Simulation summary

Calculations on Y₄GeBi₂ (I4̄2d) with r²SCAN+rVV10 yield a density of states at the Fermi energy of 0.35 per eV per atom.
With r2SCAN, we obtain for Sc₃Mg₃Pd₂Au (P6̄2m) a density of states at the Fermi energy of 0.83 per eV per atom.
Calculations on La3CuAg2 (Cmmm) with r2SCAN yield a density of states at the Fermi energy of 0.72 per eV per atom.
Calculations on Rh3SbTe (Pmc21) with r2SCAN yield a density of states at the Fermi energy of 0.51 per eV per atom.
With r2SCAN, we obtain for EuAg (Pnma) a density of states at the Fermi energy of 0.71 per eV per atom.
With r²SCAN+rVV10, we obtain for Ba₂SrSbN (P4/mmm) a density of states at the Fermi energy of 0.042 per eV per atom.
Calculations on Pt2InSe3 (P-3m1) with r2SCAN yield a density of states at the Fermi energy of 0.23 per eV per atom.
With r2SCAN, we obtain for MgCuGe (I4/mmm) a density of states at the Fermi energy of 0.24 per eV per atom.
With r2SCAN, we obtain for CoIrSe₆ (P1̄) a density of states at the Fermi energy of 0.069 per eV per atom.
Calculations on NbPd₆Te (P4/mmm) with r2SCAN yield a density of states at the Fermi energy of 0.45 per eV per atom.
With r2SCAN, we obtain for SrMg₄Sn₂ (P4₂/mnm) a density of states at the Fermi energy of 0.38 per eV per atom.
With r2SCAN, we obtain for U2PH2S (P-3m1) a density of states at the Fermi energy of 0.32 per eV per atom.
With r2SCAN, we obtain for Zr₄RuBi₂ (I4/mcm) a density of states at the Fermi energy of 0.78 per eV per atom.
With r2SCAN, we obtain for Sc₂PtAg (P4/mmm) a density of states at the Fermi energy of 0.65 per eV per atom.
Calculations on Ti3CAsN (P-3m1) with r2SCAN yield a density of states at the Fermi energy of 0.24 per eV per atom.
Calculations on SrRuGa (P4/nmm) with r2SCAN yield a density of states at the Fermi energy of 0.54 per eV per atom.